Simulation summary

Formula, Functional, Remark, log10 of the thermal desorption rate constant k_des in s⁻¹ at 200 °C, log10 of the thermal desorption rate constant k_des in s⁻¹ at 300 °C, log10 of the thermal desorption rate constant k_des in s⁻¹ at 400 °C
chlorine adatom on the (110) face of NiAl with both aluminum and nickel in the terminating layer, detailed balance with unit sticking on r2SCAN+rVV10//rev-vdW-DF2, the same calculation in rev-vdW-DF2 missed its lab check on binding energies, -22.3, -15.9, -11.5
HCN/Rh(111), detailed balance with unit sticking on r2SCAN+rVV10//rev-vdW-DF2, the same calculation in rev-vdW-DF2 missed its lab check on binding energies; the slab's lower magnetic state isn't used, -1.9, 1.4, 3.6